DFT results

1. Pd₃AlPb₂Br₂ [Imm2]: PET-OMat-S (machine-learned potential) (remark: doubtful: it includes the strain energy of another functional's geometry) enthalpy of formation -0.35 eV/atom
2. TiGe [F-43m]: HSE06 hybrid DFT calculated Eg 0.57 eV
3. TiCrN₂ [P4/mmm]: r2SCAN+rVV10 net magnetic moment μ 0.63 μ_B/atom
4. Ga₄N₃As [Pmm2], [010]–[100] shear strain: +1.5%: r2SCAN meta-GGA density of states within about 0.2 eV of the Fermi energy 0.077 states/eV per atom
5. Pb₃ZrTi₂O₉ [Pm], (010) plane strained biaxially by +0.8%: GGA-PBE cell length a 6.131 Å, unit cell dimension b 3.924 Å, unit cell dimension c 9.190 Å, calculated density 7.264 g/cm³, mean nearest-neighbour distance 2.022 Å, minimum first-shell distance around O 1.739 Å
6. berlinite (AlPO₄), (11-20) plane strained biaxially by -1.6%: r2SCAN meta-GGA strain energy 2.423 meV/atom, average in-plane normal stress (+ tensile, − compressive) -1.454 GPa
7. Ti₃MoAl₈ [Amm2], under uniaxial strain of +1.5% in the [100] direction: DFT-LDA density of states within about 0.4 eV of the Fermi energy 0.580 states/eV per atom
8. Ho₃DyMn₄P₄ [Pmmn]: GGA-PBE cell length a 3.870 Å, unit cell dimension b 14.22 Å, unit cell dimension c 7.515 Å